crystal & case & method & remark & core-level S 2p3/2 binding-energy shift (relative to S bonded to 2 H in gaseous H2S) [eV] \\
\hline
hydroxyl-covered hexagonal La$_2$O$_3$(0001) bearing 10.0 OH groups per square nanometer & S atom (in SH; bonded to H, and to 2 La of the surface; accepting an H bond from O) of the adsorbed product of the step OH* + H2S → SH* + H2O, coverage 0.83 per nm² & HSE06 ΔSCF on r²SCAN+rVV10 geometries & not checked against measurements; one of several forms of this termination; the surface is metastable, as it has a lower form; the product may have lower forms; a little less sure, as it converged slowly & -4.87 \\